Calculated properties

formula	case	theory	remark	result
polar orthorhombic (Pca21) HfO<sub>2</sub> with Ti on 9.38% of the cation sites	zero stress, single Hf<sub>29</sub>Ti<sub>3</sub>O<sub>64</sub> SQS, homogeneous polarization switching via the tetragonal phase	DFT (PBEsol)	the same calculation in r2SCAN+rVV10 missed its lab check; the tetragonal structure is distorted; real films switch at far lower fields	intrinsic E<sub>c</sub> from the steepest slope of the path (forward) 11.6 MV/cm; intrinsic coercive field from max. dE/dP along the path, backward switching 17.8 MV/cm
the gas-phase reaction Mo(NMe2)4 + H2O → Mo(NMe2)3(OH) + HNMe2	-	transition-state theory on ωB97M-V//PBE0-D3(BJ)	not checked against measurements; the barrier from the reactants' complex may be much higher	log10(k<sub>obs</sub>/s⁻¹) under pseudo-first-order conditions, 100 Pa co-reactant, 200 °C 1.1; log10(k<sub>obs</sub>/s⁻¹) under pseudo-first-order conditions, 100 Pa co-reactant, 300 °C 1.4; log10(k<sub>obs</sub>/s⁻¹) under pseudo-first-order conditions, 100 Pa co-reactant, 400 °C 1.6